HSE run on MgBeSn2P4 in I-4 finished: calculated Eg = 1.9 eV
r2SCAN+U run on quadruple perovskite EuCu₃Fe₄O₁₂ finished: largest magnetic moment from the spin density integrated over an atomic sphere = 6.10 μ_B
r²SCAN run on YGaIrO₆ in P3̄1c, #163 finished: effective mass of electrons = 2.00 m_0
r²SCAN run on Ca2MgIr4P3 in P-4m2 finished: ΔEf = -0.9 eV atom⁻¹